First-principles data

We ran rev-vdW-DF2//r²SCAN+rVV10 on the reaction Ru(EtCp)2 → C14H17Ru* + H* (by C-H scission; Ru(EtCp)2 = bis(ethylcyclopentadienyl)ruthenium) at a full inhibitor layer of ethanol (bound by EtOH → C2H5O* + ½ H2; 5.9 per nm²), less one molecule per cell, on pristine Mo(110) (A = 1.54 nm² per cell) (remark: not checked against measurements; the reference layer relaxed to a lower form) and found that its transition-state energy (relative to the separated reactants) is 0.64 eV, its activation barrier (from the adsorbed state) is 1.22 eV, its shift of the transition-state energy by the inhibitor (inhibited less uninhibited surface, each at its best site) is 3.34 eV and its reaction energy (from the separated reactants to the adsorbed products) is -0.52 eV.
When the reaction O-[C3H9Si]* + MoCp2H2 → O-MoH(C5H5)2* + [C3H9Si]H (MoCp2H2 = bis(cyclopentadienyl)dihydridomolybdenum) at a full inhibitor layer of (dimethylamino)trimethylsilane (bound by SiMe3(NMe2) + H* → SiC3H9* + C2H7N; 2.7 per nm²), less one molecule per cell, on amorphous Al2O3 surface bearing 7.2 OH groups per nm² (A = 1.11 nm² per cell) is calculated with r²SCAN+rVV10 (remark: not checked against measurements; from a constrained structure, not a true saddle; one patch of a glass that a learned potential made; the slab has a lower form), the transition-state energy (relative to the separated reactants) is 2.54 eV and the activation barrier (from the adsorbed state) is 3.43 eV.
We ran r²SCAN+rVV10 on the reaction Ta(NtBu)(NMe2)3 → C10H26N4Ta* + H* (by C-H scission; Ta(NtBu)(NMe2)3 = (tert-butylimido)tris(dimethylamido)tantalum) at a full inhibitor layer of aniline (bound by aniline → C6H6N* + ½ H2; 1.9 per nm²) on pristine Ru(0001) (A = 1.57 nm² per cell) (remark: not checked against measurements) and found that its transition-state energy (relative to the separated reactants) is -0.41 eV, its activation barrier (from the adsorbed state) is 0.74 eV, its shift of the transition-state energy by the inhibitor (inhibited less uninhibited surface, each at its best site) is 3.18 eV and its reaction energy (from the separated reactants to the adsorbed products) is -1.14 eV.
We ran HSE06-D3(BJ)//r²SCAN+rVV10 on the reaction O-H* + WF6 → O-WF5* + HF at a full inhibitor layer of acetic acid (bound by AcOH + OH* → C2H3O2* + H2O; 3.4 per nm²) on amorphous SiO2 surface bearing 4.1 OH groups per nm² (A = 1.45 nm² per cell) (remark: not checked against measurements; one patch of a glass that a learned potential made; the slab has a lower form) and found that its transition-state energy (relative to the separated reactants) is 1.69 eV, its activation barrier (from the adsorbed state) is 2.14 eV, its shift of the transition-state energy by the inhibitor (inhibited less uninhibited surface, each at its best site) is 1.60 eV, its reaction energy (from the separated reactants to the adsorbed products) is 0.73 eV and its reaction energy (from the separated reactants to the separated products) is 0.88 eV.
We ran HSE06-D3(BJ)//r²SCAN+rVV10 on the reaction [C5H7O2]* + Hf(MeCp)2Me(OMe) → Me* + [C5H7O2]Hf(MeCp)2(OMe)* (Hf(MeCp)2Me(OMe) = methoxo(methyl)bis(methylcyclopentadienyl)hafnium) at a full inhibitor layer of acetylacetone (enol) (bound by Hacac + OH* → C5H7O2* + H2O; 3.3 per nm²) on amorphous HfO2 with 6.7 OH per nm² (1.19 nm² cell) (remark: not checked against measurements; an unconfirmed saddle; one patch of a glass that a learned potential made) and found that its transition-state energy (relative to the separated reactants) is 1.35 eV and its activation barrier (from the adsorbed state) is 2.16 eV.
When the reaction Ru(dmbd)(CO)3 → RuC9H10O3(NH2)* (in which the surface's Si-N bond parts, with what it took from the surface in brackets; Ru(dmbd)(CO)3 = tricarbonyl(2,3-dimethylbutadiene)ruthenium) at a full inhibitor layer of butanal (bound by butanal → C4H8O*; 0.9 per nm²) on amorphous Si3N4 with surface densities of 4.3 NH2 and 4.3 NH per nm² (A = 1.16 nm² per cell) is calculated with HSE06-D3(BJ)//r²SCAN+rVV10 (remark: not checked against measurements; its edge-sharing tetrahedra may be unusually reactive; one patch of a glass that a learned potential made; the slab has a lower form), the transition-state energy (relative to the separated reactants) is 0.50 eV, the activation barrier (from the adsorbed state) is 1.37 eV, the shift of the transition-state energy by the inhibitor (inhibited less uninhibited surface, each at its best site) is -0.40 eV and the reaction energy (from the separated reactants to the adsorbed products) is -0.03 eV.
We ran rev-vdW-DF2 on r²SCAN+rVV10 geometries on the reaction Si-CH3 + H2 → Si-H + CH4 of one molecule with one Si-CH3 bond in OSG (SiCOH) with one methyl group per Si atom (modeled as Si22C22O33H66) (attack on Si bonded to 3 O and 1 C, cleaving one typical 1.85 Å bond to C that carries 3 H and 1 Si, at 110°, 111° and 112° to that bond) (remark: barely checked against measurements; the glass is a bond-switching model; other bonds change too; probably about 0.2 eV too low, to judge by coupled cluster on molecules) and found that its transition-state energy (relative to the free gas and the empty glass) is 3.04 eV and its activation barrier (from the molecule's lowest state beside the bond) is 3.01 eV.
When the etch step (*Si)2SiBr2 + Br(g) → (*Si)SiBr3 + *Si• (Br• breaking the Si-Si back bond; once the site has reacted with 1 Br2) on Si(100)-(2×1) slab fully Br-capped at the dimers, one Br per dimer atom (surface area of 1.18 nm² per cell) is calculated with rev-vdW-DF2//r²SCAN+rVV10 (remark: r2SCAN+rVV10 missed its lab check on barriers; a barrierless path may exist; a lower path may exist; includes the strain of a crowded layer; one ligand starts as a bridge to another atom; other bonds change too; semilocal DFT tends to lower or remove radicals' barriers; the saddle covers only part of the step; without the halogen atom's spin-orbit coupling), the transition-state energy (relative to the separated reactants) is -0.04 eV.
We ran rev-vdW-DF2//r²SCAN+rVV10 on the reaction Ru(tmm)(CO)3 → C7H5O3Ru* + H* (by C-H scission; Ru(tmm)(CO)3 = tricarbonyl(trimethylenemethane)ruthenium) on pristine Co(0001) (A = 0.84 nm² per cell) (remark: r2SCAN+rVV10 missed its lab check on barriers) and found that its transition-state energy (relative to the separated reactants) is -2.19 eV.
We ran rev-vdW-DF2//r²SCAN+rVV10 on the reaction [C2H3O2]* + Hf(NMe2)4 → NMe2* + [C2H3O2]Hf(NMe2)3* (Hf(NMe2)4 = tetrakis(dimethylamido)hafnium) at a full inhibitor layer of acetic acid (bound by AcOH + OH* → C2H3O2* + H2O; 4.1 per nm²) on amorphous MoO3 with 4.1 OH per nm² (a model of molybdenum's native oxide) (1.46 nm² cell) (remark: not checked against measurements; a lower path may exist; a structure isn't fully relaxed; from a constrained structure, not a true saddle; one patch of a glass that a learned potential made; the reference layer relaxed to a lower form) and found that its transition-state energy (relative to the separated reactants) is -0.83 eV.
When the reaction TiCl4 → TiCl3* + Cl* at a full inhibitor layer of butanethiol (bound by BuSH → C4H9S* + ½ H2; 5.6 per nm²) on bare (100) face of TiN (A = 1.78 nm² per cell) is calculated with r²SCAN+rVV10 (remark: not checked against measurements; from a constrained structure, not a true saddle; the inhibitors move aside, over an unknown barrier; the reference layer relaxed to a lower form; the top may be a constrained point on the way into the layer), the transition-state energy (relative to the separated reactants) is 2.26 eV and the shift of the transition-state energy by the inhibitor (inhibited less uninhibited surface, each at its best site) is 5.38 eV.
When the reaction HfI4 → HfI3* + I* at a full inhibitor layer of trimethoxy(propyl)silane (bound by Si(nPr)(OMe)3 → SiC5H13O2* + CH2O* + ½ H2; 2.0 per nm²) on pristine W(110) (A = 1.48 nm² per cell) is calculated with rev-vdW-DF2//r²SCAN+rVV10 (remark: not checked against measurements; from a constrained structure, not a true saddle; the inhibitors move aside, over an unknown barrier), the transition-state energy (relative to the separated reactants) is -0.27 eV, the activation barrier (from the adsorbed state) is 0.38 eV and the shift of the transition-state energy by the inhibitor (inhibited less uninhibited surface, each at its best site) is 4.43 eV.
We ran rev-vdW-DF2//r²SCAN+rVV10 on the reaction Ru(dmbd)(CO)3 → Ru(dmbd)(CO)2* + CO* (Ru(dmbd)(CO)3 = tricarbonyl(2,3-dimethylbutadiene)ruthenium) at a full inhibitor layer of acetic acid (bound by AcOH → C2H3O2* + ½ H2; 6.7 per nm²) on bare Cu(111) (1.48 nm² cell) (remark: not checked against measurements; a higher saddle may lie on the way; a surface atom is drawn up, over an unknown barrier; from a constrained structure, not a true saddle) and found that its transition-state energy (relative to the separated reactants) is 1.87 eV and its activation barrier (from the adsorbed state) is 2.24 eV.
We ran optB88-vdW//r²SCAN+rVV10 on the reaction HfCl4 → HfCl3* + Cl* at a full inhibitor layer of butylphosphonic acid (bound by BuPO3H2 + OH* → PC4H10O3* + H2O; 5.6 per nm²) on native copper oxide modeled as Cu2O(100) with 5.6 bridging OH nm⁻² (A = 1.43 nm² per cell) (remark: not checked against measurements; a surface atom is drawn up, over an unknown barrier; from a constrained structure, not a true saddle) and found that its transition-state energy (relative to the separated reactants) is 5.76 eV, its activation barrier (from the adsorbed state) is 6.18 eV and its shift of the transition-state energy by the inhibitor (inhibited less uninhibited surface, each at its best site) is 6.74 eV.
When the reaction Si-O + HF → Si-F + H-O of one molecule with one Si-O bond in amorphous Hf2Si2O5N2 (at one 1.64 Å bond picked for a low transition state and for a low product, with the attacked Si bonded to 3 O and 1 N, and the leaving O to 1 Si and 2 Hf at angles of 90° and 138° to the bond) is calculated with rev-vdW-DF2 on r²SCAN+rVV10 geometries (remark: barely checked against measurements; a learned potential made the glass; other bonds change too; probably about 0.2 eV too low, to judge by coupled cluster on molecules; the search is unsure in glasses with a metal; the attacked bond doesn't fully break), the transition-state energy (relative to the free gas and the empty glass) is -0.38 eV and the activation barrier (from the molecule's lowest state beside the bond) is 0.12 eV.
When the reaction Ru(tmm)(CO)3 → Ru(tmm)(CO)2* + CO (Ru(tmm)(CO)3 = tricarbonyl(trimethylenemethane)ruthenium) at a full inhibitor layer of trimethoxy(propyl)silane (bound by Si(nPr)(OMe)3 + H* → SiC5H13O2* + CH4O; 2.0 per nm²), less one molecule per cell, on amorphous TiO2 surface bearing 4.1 OH groups per nm² (A = 1.46 nm² per cell) is calculated with HSE06-D3(BJ)//r²SCAN+rVV10 (remark: not checked against measurements; an unconfirmed saddle; one patch of a glass that a learned potential made), the transition-state energy (relative to the separated reactants) is 1.18 eV, the activation barrier (from the adsorbed state) is 2.10 eV and the shift of the transition-state energy by the inhibitor (inhibited less uninhibited surface, each at its best site) is 0.38 eV.
When the reaction Si-CH3 + NH3 → Si-NH2 + CH4 of one molecule with one Si-CH3 bond in hydrogenated amorphous silicon carbonitride (a-SiCN:H, 39 at.% H, Si36N22C28H54 cell) (one bond chosen for product stability, 1.85 Å long, coordination 2 N + 2 C at the attacked Si and 3 H + 1 Si at the leaving C, angles to the bond at that C 108°, 110°, 114°) is calculated with rev-vdW-DF2 on r²SCAN+rVV10 geometries (remark: barely checked against measurements; the glass is a bond-switching model; probably about 0.2 eV too low, to judge by coupled cluster on molecules), the transition-state energy (relative to the free gas and the empty glass) is 3.37 eV and the activation barrier (from the molecule's lowest state beside the bond) is 3.59 eV.
We ran HSE06-D3(BJ)//r²SCAN+rVV10 on the reaction [C4H8O]H* + Ru(EtCp)2 → [C4H8O]Ru(EtCp)* + EtCpH (Ru(EtCp)2 = bis(ethylcyclopentadienyl)ruthenium) at a full inhibitor layer of butanal (bound by butanal + H* → C4H9O*; 3.0 per nm²) on hydroxylated ZrO2(-111) in the monoclinic phase, with 4.5 bridging OH/nm² (A = 1.33 nm² per cell) (remark: not checked against measurements; from a constrained structure, not a true saddle) and found that its transition-state energy (relative to the separated reactants) is 1.55 eV and its activation barrier (from the adsorbed state) is 2.31 eV.
When the reaction MoCl5 → MoCl4* + Cl* at a full inhibitor layer of aniline (bound by aniline + OH* → C6H6N* + H2O; 3.9 per nm²), less one molecule per cell, on amorphous Ta2O5 surface bearing 4.7 OH groups per nm² (A = 1.27 nm² per cell) is calculated with rev-vdW-DF2//r²SCAN+rVV10 (remark: not checked against measurements; an unconfirmed saddle; one patch of a glass that a learned potential made; the slab has a lower form), the transition-state energy (relative to the separated reactants) is -0.09 eV.
We ran PBE0-D3(BJ) on r²SCAN+rVV10 geometries on the reaction Si-H + H2O → Si-OH + H2 of one molecule with one Si-H bond in hydrogenated amorphous silicon carbonitride (a-SiCN:H, 21 at.% H, Si46N32C26H28 cell) (at a representative 1.49 Å Si–H bond, with the attacked Si coordinated by 1 H, 1 N and 2 C, and the leaving H by 1 Si) (remark: barely checked against measurements; the glass is a bond-switching model; this glass's gap and easiest reactions may be those of defects; probably about 0.2 eV too low, to judge by coupled cluster on molecules) and found that its transition-state energy (relative to the free gas and the empty glass) is 1.45 eV.
When the reaction Si-CH3 + H2 → Si-H + CH4 of one molecule with one Si-CH3 bond in organosilicate glass (SiCOH) with two methyl groups to three Si (modelled as Si27C18O45H54) (mean over 3 typical bonds) is calculated with r²SCAN on r²SCAN+rVV10 geometries (remark: barely checked against measurements; the glass is a bond-switching model; probably about 0.2 eV too low, to judge by coupled cluster on molecules), the transition-state energy (relative to the free gas and the empty glass) is 3.06 eV and the activation barrier (from the molecule's lowest state beside the bond) is 3.07 eV.